Simulation summary

binary-encounter-Bethe (BEB) theory on G0W0 levels//ωB97X-D3(BJ) run on gaseous Se(CF3)Cl, name: chloro(trifluoromethyl)selenium (remark: not checked against measurements) finished: electron energy E_max at peak ionization cross section = 86 eV
binary-encounter-Bethe (BEB) theory on G0W0 levels//ωB97X-D3(BJ) run on gaseous SbCl3(OMe2), name: trichloro(dimethyl ether)antimony (remark: not checked against measurements) finished: electron energy E_max at peak ionization cross section = 69 eV
binary-encounter-Bethe (BEB) theory on G0W0 levels//ωB97X-D3(BJ) run on gaseous phenol (remark: not checked against measurements) finished: electron energy E_max at peak ionization cross section = 76 eV
binary-encounter-Bethe (BEB) theory on G0W0 levels//ωB97X-D3(BJ) run on gaseous i-C3F7CN, name: heptafluoroisobutyronitrile (remark: not checked against measurements) finished: electron energy E_max at peak ionization cross section = 114 eV
binary-encounter-Bethe (BEB) theory on G0W0 levels//ωB97X-D3(BJ) run on gaseous AlMe2(NCO), name: (isocyanato)dimethylaluminium (remark: not checked against measurements) finished: electron energy E_max at peak ionization cross section = 76 eV
binary-encounter-Bethe (BEB) theory on G0W0 levels//ωB97X-D3(BJ) run on gaseous SnCl3(OtBu), name: (tert-butoxo)trichlorotin (remark: not checked against measurements) finished: electron energy E_max at peak ionization cross section = 72 eV